First-principles data

At the DFT (r2SCAN) level, ferroelectric Sn₂P₂S₆ shows an energy above hull of 0.0 meV/atom, a cohesive energy of 3.52 eV/atom, a density of 3.31 g/cm³ and a formation energy with spin-orbit coupling of -0.410 eV/atom. Experiment gives it a density of 3.54 g/cm³ (298 K).

At the DFT (r2SCAN) level, monoclinic YZrO₃ (yttrium zirconium oxide) (C2) (at 300 K) shows a frequency below which heat is carried (50%) of 53 cm-1 and a frequency below which heat is carried (90%) of 142 cm-1.

At the r2SCAN+rVV10 level, tetragonal C₂₄H₂₀BCs (I-42m) shows a mean phonon frequency (Cs) of 70 cm-1, a mean phonon frequency (B) of 824 cm-1, a mean phonon frequency (C) of 830 cm-1 and a mean phonon frequency (H) of 1649 cm-1.

According to DFT (r2SCAN), Ba4O3F2 (C2/m) (at 300 K) has a median free path (heat carriers) of 9.3 nm, a median speed (heat carriers) of 1.8 km/s and a median lifetime (heat carriers) of 5.0 ps.

According to r2SCAN+U and HSE06, monoclinic CaMn(PO₄)₂ (C2/m) has a strongest infrared line of 884 cm-1, a strongest infrared line's intensity of 3647 km/mol, a total infrared intensity of 12646 km/mol and a highest polar longitudinal frequency of 1205 cm-1.

At the r2SCAN+rVV10 and r2SCAN level, orthorhombic Sr₂ZnSb₂ (strontium zinc antimonide) (Cmc2₁) shows a strongest Raman line of 111 cm-1, a strongest Raman line percent of area of 20, a strongest Raman line efficiency of 1900 ×10⁻⁹ per cm per sr, a total Raman efficiency of 9700 ×10⁻⁹ per cm per sr and a mean electronic permittivity of 10.26.

At the r2SCAN+SOC level, conduction electrons in tetragonal AgIn₃As₂S₂ (P-4m2) (remark: The undoped crystal's own electrons and holes change the coefficient by 10 μV/K or more up to 10¹⁸ per cm³ at 600 K and up to 10¹⁹ at 900 K, and the second set's often at heavier doping and lower temperature too. Those values hang on the gap, and on giving electrons and holes the same relaxation time. r2SCAN usually makes a gap too narrow. HSE06 gives these bands a gap of 0.66 eV) shows a Seebeck coefficient at 300 K (doping 1e+18 per cm³) of -129 μV/K and a Seebeck coefficient at 300 K (doping 1e+19 per cm³) of -47 μV/K.

At the DFT (PBEsol) level, tetragonal Co-Pt compound Co₄Pt (I4/m) shows an electron phonon coupling lambda (carriers by spin, minority) of 0.77 and a transport electron phonon coupling (carriers by spin, minority) of 0.81.